compound	space group	case	functional	result
La2RuAgC	P4/mmm	La_Ru^0 defect, 30-atom cell	DFT (r2SCAN)	density of states within about 0.4 eV of the Fermi level 0.606 states/eV per atom
Ca2AuGe2	C2/m	Sr substituting for Ca (11-fold site), 1 in 12	r2SCAN+SOC	density of states within about 0.4 eV of the Fermi level 0.279 states/eV per atom
ScHfMo4	F-43m	W_Mo defect, 1 in 16	r2SCAN+SOC	density of states within about 0.4 eV of the Fermi level 0.783 states/eV per atom
Ca2Au4AgGa3	P-4m2	Al_Ga defect (8-fold site), 8.33% Al	hybrid DFT (HSE06)	density of states within about 0.4 eV of the Fermi level 0.347 states/eV per atom
HfZrSbAs	P63mc	Ti_Zr defect, 1 in 8	DFT-LDA	density of states within about 0.4 eV of the Fermi level 0.336 states/eV per atom
CuZnCr4S8	I-4m2	Cu_Cr^0 defect, 28-atom cell	DFT (r2SCAN)	density of states within about 0.4 eV of the Fermi level 0.329 states/eV per atom; spin polarisation near the Fermi level 57.27 %; net spin moment of the cell 17.14 μB; largest spin moment on one atom 2.952 μB
Sr2OsRhO6	R-3	-	OFR2	density of states within about 0.4 eV of the Fermi level 0.290 states/eV per atom; spin polarisation near the Fermi level 28.22 %; largest spin moment on one atom 1.696 μB
TiTaNb	P3m1	-	hybrid DFT (HSE06)	density of states within about 0.4 eV of the Fermi level 1.049 states/eV per atom